Computed values

v2-sregTM predicts that W2B3 (Cmcm) has an electronic density of states near the Fermi level (within about 0.4 eV) of 0.388 states/eV per atom.
SCAN predicts that cubic GaNiIrLi (F-43m, no. 216) has an electronic density of states near the Fermi level (within about 0.4 eV) of 0.322 states/eV per atom.
DFT-PBEsol predicts that orthorhombic PdNiCuTa (Pmm2, no. 25) (2 + 2 superlattice) has an electronic density of states near the Fermi level (within about 0.4 eV) of 0.583 states/eV per atom.
revTPSS predicts that cubic perovskite TiSrO3 has a strong-absorption onset (α = 10 μm⁻¹) of 2.722 eV, a 589 nm reflectivity of 22.22 %, an index of refraction n for 589 nm light of 2.783, an Im(ñ) at 589 nm of 0.002, an index of refraction n for 193 nm light of 1.799 and an Im(ñ) at 193 nm of 0.793. In experiments on TiSrO3 (Pm-3m), the refractive index is 2.49.
rev-vdW-DF2 gives trigonal VHfSe4 (P-3m1, no. 164) (2 + 2 superlattice) a magnetization M of 0.18 Bohr magnetons per atom.
DFT-PBEsol predicts that monoclinic BiAgSrSe3 (P2_1/m, no. 11) has a volume per atom of 26.5 Å^3/atom.
DFT (r2SCAN) gives tetragonal Pd4W (I4/m, no. 87) an enthalpy of formation of -0.08 eV per atom.
DFT-PBEsol predicts that monoclinic HgIn4SeTeS (Pm, no. 6) (2 + 2 superlattice) has a calculated electronic band gap of 0.00 eV.
hybrid DFT (HSE06) gives tetragonal ZnSe (P4_2/mnm, no. 136) a calculated electronic band gap of 2.47 eV. Experiment gives ZnSe (F-43m) a band gap of 2.58 eV (298 K).
hybrid DFT (HSE06) gives monoclinic Bi4CuFe3Te4 (Pm, no. 6) (remark: not the ground state) an electronic density of states near the Fermi level (within about 0.4 eV) of 0.166 states/eV per atom, a DOS spin polarization near EF of -51.90 % and a highest spin moment of any atom of 3.251 μ_B.
HISS+SOC gives O1-NiO2 (P-3m1, no. 164) a me* of 0.83 m_e.
hybrid DFT (HSE06) gives tetragonal ordered AmOBr0.5Cl0.5 (P4mm, no. 99) (1 + 1 superlattice) a highest spin moment of any atom of 5.974 μ_B.
DFT (r2SCAN) gives WPtRhCo (Pma2) (2 + 2 superlattice) an enthalpy of formation of -0.15 eV per atom.
DFT (r2SCAN) predicts that KRbTiCl5 (Pmmm) (1 + 1 superlattice) has a magnetization M of 0.12 Bohr magnetons per atom.
DFT (r2SCAN) predicts that tetragonal Cu4Rh (I4/m, no. 87) has a lattice parameter a of 5.713 Å, a cell length c of 3.691 Å, a density ρ of 9.844 g/cm^3, a ⟨dNN⟩ of 2.524 Å and an average distance between Cu and its 12 nearest neighbours of 2.572 Å.
PBE0 gives monoclinic InKAs (C2/m, no. 12) a calculated electronic band gap of 1.45 eV.
r²SCAN+D3(BJ) predicts that monoclinic ordered ZrMo0.5W0.5Se4 (Pm, no. 6) (1 + 1 superlattice) has an enthalpy of formation of -0.94 eV per atom.
DFT (r2SCAN) gives VCrSnC (P-3m1) (remark: doubtful) a volume per atom of 13.6 Å^3/atom.
DFT-PBEsol gives Hf2CuPd (P21/m) (2 + 2 superlattice) an enthalpy of formation of -0.42 eV per atom.
rev-vdW-DF2 predicts that monoclinic GeSe2 (P2_1/c, no. 14) has an enthalpy of formation of -0.21 eV per atom. In the lab, GeSe2 (phase not stated) shows a formation enthalpy of -93.2 kJ/mol, or -0.322 eV/atom (single crystal, 298.15 K, mean of two discrepant calorimetric methods, uncertainty 12 kJ/mol, fluorine combustion).
DFT (r2SCAN) predicts that tetragonal Nb2TaGe2 (P4/mbm, no. 127) has an enthalpy of formation of -0.46 eV per atom.
DFT (LDA) predicts that Zr2Ti2Ag (Cmmm) (1 + 1 superlattice) (remark: doubtful: it includes the strain energy of another functional's geometry) has an enthalpy of formation of 0.02 eV per atom.
PET-OMat-S (machine-learned potential) gives Hf2Ge (I4/mcm) an enthalpy of formation of -0.64 eV per atom.
r²SCAN-L gives tetragonal Al3Rh2Ir (P4/mmm, no. 123) (remark: doubtful: it includes the strain energy of another functional's geometry) an enthalpy of formation of -1.04 eV per atom.